Computed values

| crystal | space group | system | measured | method | remark | E_vac − EF [eV] |
|---|---|---|---|---|---|---|
| orthorhombic NiSi | #62 | (100) surface plane, slab thickness = 5.2 Å | NiSi (Pnma): work function = 4.82 eV | DFT (PBE) | - | 4.92 |
| Ti2CrN3 | #71 | (001) surface plane, slab thickness = 8.8 Å | - | r2SCAN meta-GGA | - | 3.19 |
| Ta2AsP | #44 | (010) surface plane, slab thickness = 10.1 Å | - | r2SCAN meta-GGA | - | 4.75 |
| Hf3TiN2 | #38 | (010) surface plane, slab thickness = 11.2 Å | - | DFT (PBEsol) | - | 3.64 |
| FeB-type HfSi | #62 | (010) surface plane, slab thickness = 3.8 Å | - | DFT (PBE) | doubtful | 4.08 |
| PdSb2 | C2/c | (001) surface, 12.0 Å film | - | DFT-LDA | - | 4.76 |
| GaBAsSb | #160 | (11-20) surface plane, slab thickness = 5.8 Å | - | DFT (PBEsol) | - | 4.97 |
| InCu2Sb | #187 | (11-20) surface plane, slab thickness = 12.6 Å | - | DFT (PBE) | - | 4.33 |
| InSb | #129 | two-dimensional (2D) nanosheet, 3 layers thick | InSb (zinc blende, F-43m): work function = 4.77 eV | PBE+D3(BJ) | - | 4.64 |
| TiTaSi4 | #38 | (010) surface plane, slab thickness = 5.3 Å | - | DFT (PBEsol) | - | 4.69 |
| CoPd | C2/m | (001) surface, 8.7 Å film | - | r2SCAN meta-GGA | - | 4.57 |
| LiFeP | #129 | (100) surface plane, slab thickness = 9.1 Å | - | r2SCAN+rVV10 | doubtful | 4.36 |
| MnP-type MoAs | - | (001) surface plane, slab thickness = 12.8 Å | - | PW91 | - | 4.63 |
| Zr5CN4 | #139 | (110) surface plane, slab thickness = 4.6 Å | - | DFT (PBE) | - | 2.51 |
| MnFeO2 | I41/amd | (001) surface, 4.5 Å film | - | DFT (PBE) | - | 3.49 |
| CoNiGeSi | #11 | (001) surface plane, slab thickness = 5.9 Å | - | DFT (PBEsol) | - | 4.36 |